First-principles data

## trigonal TeS2 (tellurium disulfide) (P31), non-spin-polarized
r2SCAN+rVV10 results
formation energy from the elements: 0.07 eV atom⁻¹

## tetragonal Mn4Ni3PdCu8 (P4/mmm)
DFT (r2SCAN) results
formation energy from the elements: -0.11 eV atom⁻¹

## tetragonal AgCd2(PO4)2 (I4cm)
DFT (r2SCAN) results
formation energy from the elements: -1.76 eV atom⁻¹

## tetragonal Sc3Ge2 (I-42d)
DFT (r2SCAN) results
formation energy from the elements: -0.81 eV atom⁻¹

## YZn4Ge2 (P4/nbm)
DFT (r2SCAN) results
formation energy from the elements: -0.25 eV atom⁻¹

## orthorhombic Ba5GeN2 (Pbam)
DFT (r2SCAN) results
formation energy from the elements: -0.57 eV atom⁻¹

## Hf3WN6 (Pna21)
DFT (r2SCAN) results
formation energy from the elements: -1.35 eV atom⁻¹

## rhombohedral LiBe4P3 (R-3m)
DFT (r2SCAN) results
formation energy from the elements: -0.44 eV atom⁻¹

## monoclinic CuSc3O5 (P21/m)
DFT (r2SCAN) results
formation energy from the elements: -3.24 eV atom⁻¹

## triclinic LiBaLa5Mo2Tc3O18 (P1)
hybrid DFT (HSE06) results
formation energy from the elements: -2.62 eV atom⁻¹

## triclinic Cu2GeO5 (P1)
DFT (r2SCAN) results
formation energy from the elements: -1.03 eV atom⁻¹

## YPdRuO5 (Pbam)
hybrid DFT (HSE06) results
formation energy from the elements: -1.66 eV atom⁻¹

## orthorhombic Co7Ge (Cmce)
DFT (r2SCAN) results
formation energy from the elements: 0.04 eV atom⁻¹

## monoclinic FeMoF6 (C2/m)
r2SCAN+U results
formation energy from the elements: -2.69 eV atom⁻¹

## Ga2AlB3 (P-1)
DFT (r2SCAN) results
formation energy from the elements: 0.09 eV atom⁻¹

## monoclinic Na2CoSn5 (C2)
DFT-PBEsol results
formation energy from the elements: -0.03 eV atom⁻¹

## orthorhombic BaWC2 (Pnma)
r2SCAN+rVV10 results
formation energy from the elements: 0.14 eV atom⁻¹

## Mo3N20 (I41/amd)
DFT (r2SCAN) results
formation energy from the elements: 0.04 eV atom⁻¹

## monoclinic NaBiO2 (C2/c)
DFT (r2SCAN) results
formation energy from the elements: -1.49 eV atom⁻¹

## AlNbIrTe5 (P63mc)
r2SCAN+rVV10 results
formation energy from the elements: -0.39 eV atom⁻¹

## orthorhombic Ni2HfZrS6 (Fdd2)
r2SCAN+rVV10 results
formation energy from the elements: -1.20 eV atom⁻¹

## YNb3Fe8 (P3m1)
DFT (r2SCAN) results
formation energy from the elements: 0.02 eV atom⁻¹

## CaIrSb (Pnma)
DFT (r2SCAN) results
formation energy from the elements: -0.75 eV atom⁻¹

## cubic Cu3Ru2Ta2O12 (Pn-3)
r2SCAN+U results
formation energy from the elements: -1.81 eV atom⁻¹